Simulation summary

LaV2Si2C (space group No. 123) was studied in DFT-PBEsol, where its density of states within about 0.4 eV of the Fermi energy equals 0.643 states/eV per atom.

Within BEEF-vdW, NiPd7B4 (space group No. 8) is found to have a density of states within about 0.4 eV of the Fermi energy of 0.298 states/eV per atom.

Within DFT-PBEsol, Co substituting for Ni in ScTiIrNi (space group F-43m) (1 in 8) is found to have a density of states within about 0.4 eV of the Fermi energy of 0.860 states/eV per atom, a spin polarization near the Fermi level of 1.05 % and a maximum spin magnetic moment on a single atom of 0.808 Bohr magnetons.

SrIrO4 (space group No. 15) was studied in EV93, where its density of states within about 0.4 eV of the Fermi energy equals 0.739 states/eV per atom.

A neutral titanium vacancy in NbTi2C3 (space group No. 164) (supercell of 24 atoms) was studied in OFR2, where its density of states within about 0.4 eV of the Fermi energy equals 0.303 states/eV per atom.

A zirconium-for-titanium substitution (5-fold site) in Ti2Ge (space group No. 129) (site fraction 1/16) was studied in HISS, where its density of states within about 0.4 eV of the Fermi energy equals 0.599 states/eV per atom.

A neutral C interstitial in Mg4YCu2 (space group R-3m) (28-atom cell) was studied in DFT (LDA), where its density of states within about 0.4 eV of the Fermi energy equals 0.360 states/eV per atom.

Within HSEsol, neutral silver on the gold site in HfAuAg (space group No. 129) (supercell of 24 atoms) is found to have a density of states within about 0.4 eV of the Fermi energy of 0.342 states/eV per atom.

A copper-for-cobalt substitution (site 5 of 6) in Co6PdNi (space group No. 156) (with 16.7% copper) was studied in DFT-PBEsol, where its density of states within about 0.4 eV of the Fermi energy equals 0.964 states/eV per atom, its spin polarization near the Fermi level equals -58.94 %, its total magnetization of the cell equals 9.172 Bohr magnetons and its maximum spin magnetic moment on a single atom equals 1.817 Bohr magnetons.

A copper-for-magnesium substitution (11-fold site) in Mg9Si5 (space group No. 176) (site fraction 1/18) was studied in DFT-r2SCAN, where its density of states within about 0.4 eV of the Fermi energy equals 0.186 states/eV per atom.

A tin-for-silicon substitution in ε-FeSi-type NiSi (with 25% tin) was studied in DFT-PBEsol, where its density of states within about 0.4 eV of the Fermi energy equals 0.426 states/eV per atom.

Within PBEsol+SOC, a hafnium-for-neptunium substitution in NpSi3 (space group No. 123) (site fraction 1/8) (remark: doubtful) is found to have a density of states within about 0.4 eV of the Fermi energy of 0.909 states/eV per atom, a total magnetization of the cell of 1.517 Bohr magnetons, a maximum spin magnetic moment on a single atom of 1.172 Bohr magnetons and a maximum absolute m_orb over all atomic sites of 0.958 Bohr magnetons.

A germanium-for-aluminum substitution (site 4 of 7) in Ru2Pt5AgAl7 (space group No. 8) (site fraction 1/21) was studied in OFR2 (remark: doubtful: the cells may differ in a second way, such as a distortion that only some of them made, so their differences needn't come from the stated change), where its density of states within about 0.4 eV of the Fermi energy equals 0.600 states/eV per atom.

Within PBEsol+SOC, a gadolinium-for-titanium substitution in L12 TiPt3 (site fraction 1/8) is found to have a density of states within about 0.4 eV of the Fermi energy of 0.499 states/eV per atom, a total magnetization of the cell of 6.965 Bohr magnetons, a maximum spin magnetic moment on a single atom of 6.741 Bohr magnetons and a maximum absolute m_orb over all atomic sites of 0.028 Bohr magnetons.

Within DFT (LDA), PdF5 (space group No. 15) is found to have a density of states within about 0.4 eV of the Fermi energy of 0.898 states/eV per atom.

Within r2SCAN+SOC, a neutral germanium vacancy (5-fold site) in La2Zn4SnGe3 (space group No. 115) (supercell of 30 atoms) is found to have a density of states within about 0.4 eV of the Fermi energy of 0.276 states/eV per atom.

La6CO5 (space group No. 12) was studied in r2SCAN+D3(BJ)-ATM, where its density of states within about 0.4 eV of the Fermi energy equals 0.370 states/eV per atom.

AuBiTe (space group No. 198) was studied in DFT-HSE06, where its density of states within about 0.4 eV of the Fermi energy equals 0.385 states/eV per atom.

Within rev-vdW-DF2, a neutral helium interstitial defect in Cr3N (space group No. 149) (supercell of 24 atoms) is found to have a density of states within about 0.4 eV of the Fermi energy of 0.856 states/eV per atom.

Within DFT-PBEsol, MgCdSn8Te10 (space group No. 83) (remark: doubtful) is found to have a density of states within about 0.4 eV of the Fermi energy of 0.150 states/eV per atom.

Zr2Nb3Fe (space group No. 166) was studied in optB86b-vdW, where its density of states within about 0.4 eV of the Fermi energy equals 0.946 states/eV per atom.

Within OFR2, Pt3Al (space group Pm-3m) is found to have a density of states within about 0.4 eV of the Fermi energy of 0.585 states/eV per atom.

Within DFT-r2SCAN, a neutral tantalum vacancy (site 2 of 2) in NaSr2Ta3O9 (space group No. 164) (supercell of 30 atoms) is found to have a density of states within about 0.4 eV of the Fermi energy of 0.356 states/eV per atom.

Within DFT-HSE06, a neutral yttrium vacancy (next to 1 Ga, 7 In and 6 Y) in Y6In5Ga (space group No. 12) (supercell of 36 atoms) is found to have a density of states within about 0.4 eV of the Fermi energy of 0.455 states/eV per atom.